Compound & Symmetry & Case & Functional & Remark & Result \\
\hline
GaN & - & substitutional rhodium on the gallium site (Rh_Ga), charge +1, spin 1/2, about C1 symmetry, nucleus: N with 3 Ga at 1.94 to 1.98 Å and 1 Rh at 2.00 Å, 2.0 Å from the atom with the most spin & HSE06 & - & atomic p spin population ρp (PAW sphere) 0.106 electrons \\
an O vacancy near the interface of Al2O3 on As-terminated In0.5Ga0.5As(001) & - & 1.3 Å into the amorphous Al2O3 from interface 2, the lower As-terminated (001) face of In0.5Ga0.5As against Al2O3, at a site bonded to 3 Al & HISS & one site in one model; shallow levels aren't counted; includes a wider rearrangement of the stack; a lower structure may be missing & stable charge state q at EF = EV (In0.5Ga0.5As) 2 e; q (EF at In0.5Ga0.5As CBM) 0.00 e \\
tetragonal rutile SnO2 & - & substitutional indium on the tin site (In_Sn), total spin moment of 2 μB in the +1 charge state and 1 μB in the 0 charge state & HISS & such values missed their lab check & relaxation energy in charge state +1, from the equilibrium geometry of charge state 0 1.37 eV; Huang–Rhys factor on the q = +1 potential energy surface, starting from the q = 0 structure 46; energy of the effective phonon mode at charge +1, 1D configuration coordinate for the +1/0 transition 26 meV; relaxation energy in charge state 0, from the equilibrium geometry of charge state +1 1.46 eV; Huang–Rhys factor on the q = 0 potential energy surface, starting from the q = +1 structure 44; energy of the effective phonon mode at charge 0, 1D configuration coordinate for the +1/0 transition 29 meV \\
reaction Ru(cymene)(tmm)* → Ru(cyclo[C(CH(CH3)2)CHCHC(CH2)CHCH])(tmm)* + H* on Ru(0001) precovered with 1.9 tmm per nm² & - & 1.59 nm² cell, cymene: p-cymene, tmm: trimethylenemethane & optB88-vdW//rev-vdW-DF2 & the same calculation in rev-vdW-DF2 missed its lab check on clean surfaces' barriers; the barrier may be too high, as the path starts above the reactants' lowest state; it binds differently on the clean surface & transition-state destabilization relative to the clean surface, both energies referenced to the gas (positive = less stable) 1.16 eV \\
single Au adatom on a free-standing WSe2 (2H) monolayer at 2% biaxial compression & - & - & r²SCAN+rVV10 & not checked against measurements & neutral defect formation energy referenced to fcc Au 2.87 eV \\
AlTi2N & P63/mmc & scandium diffusion by exchange with a vacancy, substituting for Al, as a complex with a vacant Al site & optB86b-vdW on r²SCAN geometries & not checked against measurements & vacancy–solute binding energy, positive for attraction -0.01 eV \\
(OH + H)/Si(100)-(2×1) (one pair per dimer, all OH on one side of the row) & - & C atom (in a molecule with no bond to the surface; bonded to H and 2 N; C-N 1.32 to 1.34 Å) of intact adsorbed 1,2,4-triazole, adsorbed at an areal density of 0.85/nm² & HSE06 ΔSCF on r²SCAN+rVV10 geometries & the surface is metastable, as it has a lower form & EB(C 1s) (adsorbate-free surface E_vac = 0, calibrated to one experimental line) 291.55 eV \\
individual cobalt adatom on a two-monolayer pseudomorphic tungsten film on Mo(110) & - & - & RPBE & not checked against measurements; functionals disagree on its spin; the added element's arrangement is assumed & ΔE_hop, easy direction 0.560 eV \\
Fe_Pt point defect in suspended monolayer 1T-PtS2 & - & - & r²SCAN+rVV10 & not checked against measurements & formation energy when neutral (from bcc Fe and fcc Pt) 0.53 eV \\
Ni(CO)3 adsorbed on Si-terminated NiSi2(111) precovered with 15.6 Si per nm² & - & 1.15 nm² cell & optB88-vdW//rev-vdW-DF2 & the same calculation in rev-vdW-DF2 missed its lab check on clean surfaces; it binds differently on the clean surface & change in adsorption energy relative to the clean surface (positive = weaker binding) 0.11 eV \\
rutile GeO2 & - & substitutional zinc on the germanium site (Zn_Ge), total spin moment of 3 μB in the +1 charge state and 2 μB in the 0 charge state & DD-r²SCAN & - & generalised configuration coordinate offset ΔQ between the +1 and 0 charge states 1.10 amu^½ Å; largest atomic displacement between the +1 and 0 charge states 0.06 Å \\
H/Ge(110) at a coverage of one H on every top-layer Ge atom & - & etch step (*Ge)(*GeH)2GeF + HF(g) → (*GeH)2GeF2 + *GeH (HF breaking the Ge-Ge back bond), supercell cross-section 1.36 nm² & transition-state theory on RPBE//r²SCAN+rVV10 & r2SCAN+rVV10 missed its lab check on barriers & log10 of the elementary-step rate per free surface site in s⁻¹ from the gas at p = 1 Torr and T = 25 °C -22.8; log10 of the elementary-step rate per free surface site in s⁻¹ from the gas at p = 1 Torr and T = 250 °C -11.6; log10 of the elementary-step rate per free surface site in s⁻¹ from the gas at p = 1 Torr and T = 600 °C -5.6; log base 10 of the per-second reaction rate constant of the adsorbed species at 25 °C -15.5 \\